DFT results

WC gives Nb4CN3 (Pm-3m) (remark: doubtful: it includes the strain energy of another functional's geometry) an enthalpy of mixing ΔH_mix from the Fm3̄m end members NbC and NbN of -1.106 meV per atom.